First-principles data

orthorhombic ZnPbO2 in #62, at 8 GPa / DFT-PBEsol / lowest ω_opt(Γ) (< 0 if imaginary): 39.99 cm^-1 / one-third of the trace of the high-frequency dielectric tensor: 7.774 / directionally averaged long-wavelength refractive index: 2.788
rhombohedral Al2In5As4P3 in #160 / DFT-PBEsol (remark: doubtful: the gap is so narrow that the bands may be inverted) / electron effective mass: 0.04 m0
orthorhombic ZrCo2Si2 in #69 / DFT-r2SCAN / near-Fermi-level density of states (DOS, window half-width ≈ 0.4 eV): 0.493 states/eV per atom
monoclinic WZrGe2Si2 in #12 / DFT-r2SCAN / formation enthalpy: -0.16 eV atom⁻¹
monoclinic PtZrS3Se in #8 / optB88-vdW / mean atomic volume: 22.3 A^3/atom
orthorhombic MoLuN3 in #40 / DFT-PBEsol / hole eff. mass (directional harmonic avg.): 0.774 m0 / Voigt–Reuss–Hill shear modulus: 65.18 GPa / E_Hill: 169.2 GPa / isotropic Poisson ratio (VRH): 0.298 / polycrystalline longitudinal sound velocity: 5.479 km s⁻¹
trigonal Zr4Si2CN in #164, -1.5% biaxial strain in the (0001) plane / MACE-MPA-0 (machine-learned potential) (remark: without LO-TO splitting) / highest-frequency Γ mode without LO–TO splitting: 461 cm^-1
Zn2CdHgSe4 in I-42m / PET-OMat-S (machine-learned potential) / mean atomic volume: 26.8 A^3/atom
Ba2AlO3Cl in P4/nmm / DFT-r2SCAN / ρ: 5.294 g/cm^3 / average distance from each atom to its closest neighbor: 2.304 Å / lattice parameter a: 3.936 Å / lattice parameter c: 15.60 Å / average distance from the Al site to its 5 nearest neighbors: 1.957 Å
SrSbBiO6 in P312, +1.5% uniaxial strain along [11-20] / DFT-r2SCAN / ⟨ε_⊥⟩: -0.554 %
cubic AgAuNi2 in #225 / GAM / lowest ω_opt(Γ) (< 0 if imaginary): 131.6 cm^-1
W2Ru3Ag3 in Amm2 / DFT-HSE06 / computed E_g: 0.00 eV
monoclinic Ga4InAlP2Sb4 in #8 / DFT-r2SCAN / ρ: 4.969 g/cm^3 / average distance from each atom to its closest neighbor: 2.524 Å / lattice parameter a: 22.12 Å / unit-cell parameter b: 4.232 Å / lattice parameter c: 7.340 Å / lattice parameter β (conventional cell): 109.4 °
Ba3SSe2 in Immm / PET-OMAD-S (machine-learned potential) / lowest ω_opt(Γ) (< 0 if imaginary): 65.58 cm^-1
monoclinic TiZnAg2S3Te in #8 / DFT-HSE06 / mean atomic volume: 24.0 A^3/atom
tetragonal CuLa2CaSr in #123 / MACE-MPA-0 (machine-learned potential) / Voigt–Reuss–Hill shear modulus: 10.72 GPa / E_Hill: 28.44 GPa / elastic stiffness c11: 42.81 GPa / elastic stiffness c12: 25.85 GPa / elastic stiffness c13: 17.57 GPa / elastic stiffness c33: 39.38 GPa
tetragonal YPd2B2C (yttrium palladium borocarbide) in #139 / DFT-PBEsol / near-Fermi-level density of states (DOS, window half-width ≈ 0.2 eV): 0.459 states/eV per atom / intraband plasma frequency ω_p (isotropic average): 5.057 eV / intraband plasma frequency ω_p (E ∥ ab): 4.952 eV / unscreened plasma frequency along c: 5.261 eV / ⟨ρλ⟩ (orientational average): 10.37 10⁻¹⁶ Ω m² / (ρλ)_ab: 10.71 10⁻¹⁶ Ω m²
monoclinic ordered Cd0.25Zn0.75Se0.5Te0.5 in #8, +3.6% biaxial strain in the (001) plane / PET-MAD-S 1.6+D3(BJ) (machine-learned potential) / strain-induced change in total energy: 15.72 meV atom⁻¹ / average of the two in-plane principal stresses (tension taken as positive): 2.546 GPa
LaSeF in R-3m / PET-MAD-S 1.6 (machine-learned potential) / lowest ω_opt(Γ) (< 0 if imaginary): 32.33 cm^-1
monoclinic GaY3Se2 in #12 / DFT-PBEsol / near-Fermi-level density of states (DOS, window half-width ≈ 0.4 eV): 0.276 states/eV per atom
tetragonal SnNi8 in #139, -3% biaxial strain in the (001) plane / DFT-r2SCAN / lattice parameter a: 7.345 Å / lattice parameter c: 3.713 Å / ρ: 9.752 g/cm^3 / average distance from each atom to its closest neighbor: 2.384 Å / min. Ni–1NN distance: 2.333 Å / longest Ni–X distance (X = first-shell neighbor): 2.582 Å
metacinnabar (mercury sulfide) / DFT-r2SCAN / frequency of the highest optical mode at Γ in the computed cell: 158.1 cm^-1
SrMgPd6 in P4/mmm / SCAN (remark: doubtful: it includes the strain energy of another functional's geometry) / formation enthalpy: -0.42 eV atom⁻¹
Zn2SiSeS3 in P1 / DFT-r2SCAN / lowest ω_opt(Γ) (< 0 if imaginary): 93.52 cm^-1